Computed values

We ran DFT-PBE on Ca3La2Ge3 (space group P63/mcm) and found that its V/N is 30.1 Å^3/atom. When beta-zinc molybdate is calculated with DFT-HSE06, the calculated band gap E_g is 3.56 eV. As measured, it has a band gap of 3.22 eV (wolframite). We ran r2SCAN, from the Fermi surface on Chevrel-phase TlMo6S8 and found that its average plasma frequency ω_p is 1.40 eV. When Ge3Ir2Te3 (space group R-3) is calculated with r2SCAN+D4, the calculated density is 9.03 g cm⁻³. We ran DFT-HSE06 on (PCl4)(TeCl5) (space group P4/n) and found that its calculated E_g^dir is 2.32 eV. We ran DFT (LDA) on Li2ZnGe3 (space group Pna21) (compare: mixture) and found that its V_LDA is 16.10 Å^3/atom and its LDA-calculated formation enthalpy ΔH_f at 0 K is -0.243 eV per atom. When YInS2 (space group R-3m) is calculated with r2SCAN+rVV10, the maximum eigenvalue of the hole effective-mass tensor is 0.56 mₑ, the VB1–VB2 splitting at the VBM is 1.67 eV, the minimum energy separation to the next conduction band for states near the CBM is 0.08 eV and the minimum energy spacing between the highest and second-highest valence bands near the band edge is 1.58 eV. When BNH2 (space group Cmc21) is calculated with DFT-HSE06, the calculated E_g^dir is 6.81 eV.